{"formula": "Y₄ZnAs₄O", "sg": "P4̄3m, No. 215", "case": "at the lattice parameters of Y₄ZnP₄O", "xc": "PBEsol", "density of states within about 0.2 eV of the Fermi level [states/eV per atom]": 0.198}
{"formula": "ordered Si₀.₅Ge₀.₃₇₅Sn₀.₁₂₅", "sg": "Cm, No. 8", "case": "ε_[010] = +0.8%, uniaxial", "xc": "PET-MAD-S 1.6 (machine-learned potential)", "volume [Å³/atom]": 22.9}
{"formula": "Hf₂TiVO₈", "sg": "Cm, No. 8", "case": "+3.6% (001) biaxial strain", "xc": "PBE", "net moment [μB/atom]": 0.08}
{"formula": "ferroelectric LiNbO3", "sg": "R3c", "case": "started as R3c", "xc": "SevenNet-0 (machine-learned potential)", "energy relative to the C2/m structure [meV/atom]": -57.11}